Calculated properties

## RuPt8 (space group I4/mmm)
GGA-PBEsol results
formation energy per atom: 0.02 eV atom⁻¹

## Ni2BrCl3 (space group P-1), ordered P-1 structure with 43% unlike-atom pairs
r²SCAN results
remark: doubtful: it includes the strain energy of another functional's geometry
energy difference ΔE with respect to the P1 arrangement having 50% dissimilar-atom pairs: 0.829 meV per atom

## rhombohedral arsenic
PBEsol+D3(BJ) results
remark: without LO-TO splitting
highest optical phonon frequency at Γ: 229 cm⁻¹
lab value: highest zone-centre phonon 257 cm⁻¹ (A1g mode, crystalline arsenic, Raman)

## CdHg4Se3STe (space group C2221), +2% biaxial strain in the (010) plane
HSEsol results
strain energy: 3.295 meV per atom
mean in-plane stress (negative in compression): 0.942 GPa

## MgScNO (space group Pbcm), at 1.5 GPa
GGA-PBEsol results
me*: 0.61 m₀

## LaAu2GaO4 (space group C2/m)
RPA@r²SCAN results
formation energy per atom: -1.65 eV atom⁻¹

## H4Pb2CuO4I2 (space group P4mm)
LC-ωPBE results
maximum site-projected spin moment: 0.728 μB
median optical transition energy E_med: 13.40 eV

## PbTi2SnO6 (space group Fm-3m), P = 2 GPa
mBJ results
computed band gap: 1.60 eV

## Cs2PbF6 (space group Fm-3m)
HSE results
computed band gap: 5.84 eV

## TiInBr6 (space group R-3)
HSE results
formation energy per atom: -1.10 eV atom⁻¹

## CrFe5Pd (space group R3m)
SOGGA11 results
computed band gap: 0.00 eV

## Zr3Ti3Sn2Pb (space group P-62m)
HSE results
volume per atom: 20.8 Å3/atom

## LuAgSe2 (space group P-42_1m)
r²SCAN results
me*: 0.55 m₀

## tantalum(IV) sulfide, two-dimensional structure
GGA-PBEsol results
electronic density of states near the Fermi level (within about 0.2 eV): 0.515 states/eV per atom

## Co2NiSn (space group P4/mmm)
GAM results
remark: doubtful
frequency of the lowest Γ-point optical mode (negative values denote imaginary frequencies): 141.7 cm⁻¹

## Pd6Si (space group P4/mmm), P = 2 GPa
r²SCAN results
a-axis length: 3.900 Å
cell length c: 6.862 Å
crystal density: 10.61 g/cm^3
average nearest-neighbour interatomic distance: 2.507 Å
shortest Pd–neighbor distance in the first coordination shell: 2.406 Å
longest Pd–neighbour distance in the first coordination sphere: 2.809 Å

## Al5Ga2P6As (space group R3m)
AM05 results
computed lowest direct band-gap energy E_dir: 1.803 eV

## C16H22O8 (space group P-1), P = 2 GPa
rVV10 results
computed lowest direct band-gap energy E_dir: 2.516 eV

## SrLu2HfO6 (space group R-3), (0001) biaxial strain, ε = +2%
HSE results
volume per atom: 15.4 Å3/atom

## CrBO4 (space group I-4)
r²SCAN results
me*: 4.62 m₀

## Cs2La2TeSe3 (space group P3m1)
r²SCAN results
formation energy per atom: -2.01 eV atom⁻¹

## WZnGa2 (space group I-4m2)
optB88-vdW results
volume per atom: 15.1 Å3/atom

## Ti5In2 (space group C2/m), -1% uniaxial strain along [001]
vdW-DF-C09 results
electronic density of states near the Fermi level (within about 0.2 eV): 1.054 states/eV per atom

## Sc4CuAuAg6 (space group I4mm)
HSE results
electronic density of states near the Fermi level (within about 0.4 eV): 0.294 states/eV per atom